Simulation summary

When methoxo(methyl)bis(methylcyclopentadienyl)hafnium adsorbed on a full inhibitor layer of trimethoxy(propyl)silane (bound by Si(nPr)(OMe)3 + H* → SiC5H13O2* + CH4O; 2.8 per nm²) on amorphous SiO2 surface with an OH density of 4.1 nm⁻² (1.45 nm² supercell) is calculated with transition-state theory on r2SCAN+rVV10 (remark: not checked against measurements; one patch of a glass that a learned potential made; the slab has a lower form; with estimated vibrations), the log10 of the rate constant for non-dissociative desorption in s⁻¹ at 150 °C is 11.8.
When dicarbonyl(cyclopentadienyl)(ethyl)ruthenium adsorbed on a full inhibitor layer of acetic acid (bound by AcOH → C2H3O2* + ½ H2; 7.6 per nm²), less one molecule per cell, on clean Ru(0001) (1.57 nm² supercell) is calculated with transition-state theory on optB88-vdW//r2SCAN+rVV10 (remark: not checked against measurements; with estimated vibrations), the log10 of the rate constant for non-dissociative desorption in s⁻¹ at 150 °C is 11.7 and the log10 of the rate constant for non-dissociative desorption in s⁻¹ at 250 °C is 12.9.